Calculated properties

With WC, we obtain for the (001) surface plane of TiN (titanium mononitride) (6.4 Å thick) (remark: doubtful: it includes the strain energy of another functional's geometry) a surface energy of 1.52 J/m².

Calculations on the (100) surface plane of Pt3Ni4 in C2/m (5.3 Å thick) with DFT (PBE) yield a work function of 5.17 eV.

With DFT-LDA, we obtain for the neutral Mg_S defect (site 4 of 6) in MgCd3Zn2S6 in P3m1 (36-atom supercell, elemental reference states) (remark: doubtful: it includes the strain energy of another functional's geometry) a formation energy of 6.06 eV.

Calculations on Pb2SbAs3O12 in P312 with DFT-LDA (remark: doubtful: it includes the strain energy of another functional's geometry) yield a formation energy of -1.66 eV per atom.

With DFT-LDA, we obtain for alpha-molybdenum disilicide in I4/mmm (remark: doubtful: it includes the strain energy of another functional's geometry) a formation energy of -0.57 eV per atom. In the lab, it shows a formation enthalpy of -31.48 kcal/mol (298 K).

With r²SCAN+rVV10, we obtain for the Mn_Ti defect in α2-Ti3Ga (substitution level 1/18) (remark: doubtful: it includes the strain energy of another functional's geometry) a substitution energy of 0.33 eV.

Calculations on ThCr2Si2-type BaRh2As2 with r2SCAN meta-GGA yield a volume of 21.4 Å³ per atom.

With HSEsol, we obtain for the (11-20) surface plane of TlBiSeTe in R3m (4.3 Å thick) an electron affinity of 3.41 eV.